First-principles data

TiN(111) capped by 1 ML O in the next-layer N positions, with one in three O bearing H, MoCl5 adsorbed on a full inhibitor layer of trimethoxy(propyl)silane (bound by Si(nPr)(OMe)3 + H* → SiC5H13O2* + CH4O; 1.8 per nm²), surface cell area 1.62 nm² / r2SCAN+rVV10 (remark: the adsorbed precursor is ionized, so this holds only at about one per cell) / minimum interatomic distance between Cl of the adsorbed molecule and H of the inhibitor layer 2.57 Å / Δz of the precursor's Mo from the undisturbed layer's top heavy atom, positive above it -0.6 Å / sum of the Bader net atomic charges over the adsorbed molecule -0.85 e
amorphous Si3N4 surface with 4.3 NH2 nm⁻² and 4.3 NH nm⁻², MoCl5 adsorbed on a full inhibitor layer of pivalic acid (bound by tBuCOOH + NH2* → C5H9O2* + NH3; 3.4 per nm²), surface cell area 1.16 nm² / r2SCAN+rVV10 (remark: one patch of a glass that a learned potential made; the slab has a lower form) / minimum interatomic distance between Cl of the adsorbed molecule and H of the inhibitor layer 2.91 Å / Δz of the precursor's Mo from the undisturbed layer's top heavy atom, positive above it 2.3 Å / sum of the Bader net atomic charges over the adsorbed molecule -0.20 e
dried a-SiO2 with strained, exposed Si sites and 1.4 free OH/nm², HfCl4 adsorbed on a full inhibitor layer of aniline (bound by aniline → C6H6N* + H*; 1.4 per nm²), surface cell area 1.45 nm² / r2SCAN+rVV10 (remark: one patch of a glass that a learned potential made; the slab has a lower form) / minimum interatomic distance between Cl of the adsorbed molecule and H of the inhibitor layer 2.52 Å / shortest hafnium–oxygen distance, from the molecule to the surface 2.30 Å / Δz of the precursor's Hf from the undisturbed layer's top heavy atom, positive above it -0.9 Å / sum of the Bader net atomic charges over the adsorbed molecule -0.06 e
Ru (0001), bare, HfCl4 adsorbed on a full inhibitor layer of 2,2,6,6-tetramethyl-3,5-heptanedione (enol) (bound by Hthd → C11H19O2* + ½ H2; 1.9 per nm²), surface cell area 1.57 nm² / r2SCAN+rVV10 / minimum interatomic distance between Cl of the adsorbed molecule and H of the inhibitor layer 2.62 Å / Δz of the precursor's Hf from the undisturbed layer's top heavy atom, positive above it 1.9 Å / sum of the Bader net atomic charges over the adsorbed molecule 0.01 e
Mo (110), bare, MoOCl4 adsorbed on a full inhibitor layer of bis(dimethylamino)dimethylsilane (bound by SiMe2(NMe2)2 → SiC6H17N2* + ½ H2; 2.0 per nm²), surface cell area 1.54 nm² / r2SCAN+rVV10 (remark: the adsorbed precursor is ionized, so this holds only at about one per cell) / minimum interatomic distance between Cl of the adsorbed molecule and H of the inhibitor layer 2.64 Å / Δz of the precursor's Mo from the undisturbed layer's top heavy atom, positive above it 0.9 Å / sum of the Bader net atomic charges over the adsorbed molecule -0.92 e
W (110), bare, dichlorobis(cyclopentadienyl)hafnium adsorbed on a full inhibitor layer of acetic acid (bound by AcOH → C2H3O2* + ½ H2; 7.4 per nm²), less one molecule per cell,, surface cell area 1.48 nm² / r2SCAN+rVV10 / minimum interatomic distance between Cl of the adsorbed molecule and H of the inhibitor layer 2.88 Å / Δz of the precursor's Hf from the undisturbed layer's top heavy atom, positive above it 4.3 Å / sum of the Bader net atomic charges over the adsorbed molecule -0.12 e